DFT results

Crystal & System & Theory & DOS within ~0.2 eV of E$_{F}$ [states/eV per atom] \\
\hline
NbWSi$_{4}$ & film, in (100) orientation,, approximately 8 Å in thickness, {001}-oriented in the parent tetragonal frame, arsenic in place of the outermost silicon & DFT-LDA & 0.516 \\